{"formula": "CaGa2Se2Te2", "sg": "Cccm", "case": "ε_biax = +1.2% in the (001) plane", "xc": "HSE06", "lattice parameter a [Å]": 6.636, "b-axis lattice constant [Å]": 11.07, "lattice constant c [Å]": 11.19, "mass density [g/cm^3]": 4.790, "nearest-neighbor distance averaged over all atoms [Å]": 2.612, "d_min(Se–first shell) [Å]": 2.430}
{"formula": "CoNiAgCu", "sg": "Pmm2", "case": "-0.5% [001] uniaxial strain", "xc": "PBEsol", "lattice parameter a [Å]": 2.577, "b-axis lattice constant [Å]": 4.293, "lattice constant c [Å]": 4.437, "mass density [g/cm^3]": 9.777, "nearest-neighbor distance averaged over all atoms [Å]": 2.509, "d_min(Cu–first shell) [Å]": 2.562}
{"formula": "NbMoRu2Co2", "sg": "Cm", "xc": "r2SCAN", "lattice parameter a [Å]": 5.394, "b-axis lattice constant [Å]": 8.528, "lattice constant c [Å]": 7.111, "mass density [g/cm^3]": 10.53, "nearest-neighbor distance averaged over all atoms [Å]": 2.560, "conventional unit cell angle β [°]": 101.0}
{"formula": "TiTa2NiSi4", "sg": "Pmm2", "case": "at 3 GPa", "xc": "PBEsol", "lattice parameter a [Å]": 3.390, "b-axis lattice constant [Å]": 7.369, "lattice constant c [Å]": 4.487, "mass density [g/cm^3]": 8.604, "nearest-neighbor distance averaged over all atoms [Å]": 2.477, "d_min(Ti–first shell) [Å]": 2.572}